DFT results

| crystal | symmetry | method | G<sub>H</sub> [GPa] | E<sub>Hill</sub> [GPa] | Poisson's ratio (Hill) | polycrystalline longitudinal sound velocity [km s⁻¹] | v<sub>t</sub> (polycrystal) [km s⁻¹] | Debye temperature (elastic) [K] |
|---|---|---|---|---|---|---|---|---|
| Ir<sub>2</sub>TaTi<sub>3</sub> | Cmmm, orthorhombic | PET-OMAD-S (machine-learned potential) | 67.35 | 181.3 | 0.346 | 4.689 | 2.277 | 308.2 |